Simulation summary

Zr<sub>3</sub>HfTi<sub>2</sub>Ge<sub>2</sub>P (Amm2) by optB86b-vdW (remark: doubtful: it includes the strain energy of another functional's geometry) => alloy formation enthalpy from the P-62m parent compounds Zr<sub>3</sub>Ti<sub>3</sub>Ge<sub>2</sub>P and Zr<sub>3</sub>Hf<sub>3</sub>Ge<sub>2</sub>P 7.662 meV/atom